DFT results

| crystal | case | functional | rise of the Cl (at 13.51 fs) [Å] | rise of the Cl (at 25.26 fs) [Å] | rise of the Cl (at 42.09 fs) [Å] | rise of the Cl (at 63.18 fs) [Å] | rise of the Cl (at 84.67 fs) [Å] |
|---|---|---|---|---|---|---|---|
| initially bare Cu(110), then modified (added Cl: 8.4 per nm²) | recoil ejection of Cl from the surface, kick along the outward normal to the Cl atom, which has 3 Cl-Cu bonds to the surface and lies 0.41 Å below the highest atom, 0.72 nm² cell at 0 K, one trajectory after a recoil of 3.584 eV | r2SCAN molecular dynamics | 0.58 | 1.02 | 1.55 | 2.08 | 2.51 |